DFT results

Task: estimate the HSE06 on r²SCAN geometries result for an O atom (bonded to 1 In and 3 Zn; 3.19 Å from the defect) at interstitial H (charge +1; as a hydroxyl; nearest metals Zn at 2.3 Å, Zn at 2.4 Å, Zn at 2.6 Å, Zn at 2.7 Å and Zn at 2.8 Å) in amorphous InZnO_x (In/Zn = 1/5) (remark: such values missed their lab check; a learned potential made the glass; includes a lasting rearrangement of the glass).
Answer: quadrupole coupling C_Q of ¹⁷O -0.76 MHz

Task: estimate the DFT-HSE06 result for Be on Al's site next to a vacancy of N in wurtzite AlN [P63mc] (in its lowest form at each charge) (remark: not checked against measurements).
Answer: relaxation volume (charge 0) -4.9 Å³, slope of the formation energy with tensile biaxial strain in the (001) plane (charge 0) 67 meV/%, slope of the formation energy with tensile strain under uniaxial stress along [100] (charge 0, minimum over orientations) 1 meV/% and slope of the formation energy with tensile strain under uniaxial stress along [100] (charge 0, maximum over orientations) 70 meV/%